DFT results

| Crystal | Case | Theory | Principal ¹³C hyperfine coupling constant of smallest magnitude [MHz] | A(¹³C) principal value (second largest in magnitude) [MHz] | Principal ¹³C hyperfine coupling constant of largest magnitude [MHz] | Core polarisation term of the ¹³C isotropic HFCC [MHz] |
|---|---|---|---|---|---|---|
| 3C-SiC | Zn-on-Si substitution, 3C polytype, charge -1, spin 1/2, about C3v symmetry, nucleus: C with 4 Si at 1.87 to 1.90 Å, 6.35 Å from the atom with the most spin, mean of 3 alike | HSE06 hybrid DFT | 2.41 | 2.47 | 6.20 | -1.30 |